## Pt3Ge (C2/m), (110) surface
BEEF-vdW, on RPBE's structures results
ΔE_CO* (BEEF-vdW): -1.58 eV

## CaMgO6Si2 diopside
r²SCAN+rVV10 results
modulus of elasticity in shear: 76 GPa
Young's modulus: 189 GPa
observed: shear modulus = 67 GPa (pyroxene, 300 K), Young's modulus = 170 GPa (diopside, sintered bioceramic)